Computed values

Task: estimate the r2SCAN meta-GGA result for Al2S2Te (I41md, No. 109).
Answer: mean high-frequency relative permittivity 5.061, polarization-averaged long-wavelength refractive index 2.250 and double refraction (n_e − n_o) -0.056

Task: estimate the DFT (PBEsol) result for Al2CuSe3I (Cm, No. 8) (under 8 GPa pressure) (remark: doubtful).
Answer: mean high-frequency relative permittivity 7.470 and polarization-averaged long-wavelength refractive index 2.733